Compound & Space group & Theory & Result \\
\hline
GaGeSe & P6₃mc, #186 & HSE06 with spin-orbit coupling where it matters & electron band mass 0.13 m0 \\
CuGd₂O₆Ti & P1̄, #2 & r2SCAN+U & calculated band gap E_g 2.06 eV \\
Nb₂O₄Sr & Pbcm, #57 & r2SCANh & V/N 13.4 A^3/atom \\
Cu4Al4Si7P12Se4 & P1 & HSE & formation energy per atom -0.45 eV/atom \\
BiN₂Nd₂ & I4/mmm, #139 & r2SCAN+rVV10 & spin polarization of the current (negative for minority spin) -19 %; r.m.s. velocity on the Fermi surface 5.99 10⁵ m/s; minimum plasma energy ħω_p over all directions 1.69 eV; ρλ product 18.7 10⁻¹⁶ Ω m²; resistivity times electron mean free path along the axis where the product is smallest 13.7 10⁻¹⁶ Ω m²; ρλ along the worst axis 69.0 10⁻¹⁶ Ω m² \\
F₉Nb₇O₁₂ & R3, #146 & r2SCAN+rVV10 & formation energy per atom -3.14 eV/atom \\
GeLu₂O₅ & Pnnm, #58 & r2SCANh & optical permittivity ε_opt 2.98; wavenumber of the lowest optical phonon at the Γ point 70 cm-1; highest zone-centre vibrational frequency including the LO shift 874 cm-1 \\
(112̄0)-oriented tungstia surface & P6, #168 & r2SCAN+U & surface energy σ 0.57 J/m^2 \\
F₂O₃Sn₄ & R3, #146 & TASK & calculated direct–fundamental bandgap difference (TASK) 0.17 eV \\
(130)-oriented GeN₂Ti₄ surface & Cmcm, #63 & r²SCAN & WF 3.79 eV \\
Sr2Be2Al2O7 & R-3m & r2SCAN+rVV10 & density 3.11 g/cm³; energy relative to competing phases 106 meV per atom; cohesive energy per atom 6.11 eV/atom \\
(010)-oriented gamma-dicalcium germanate surface & - & r²SCAN & surface energy σ 1.13 J/m^2 \\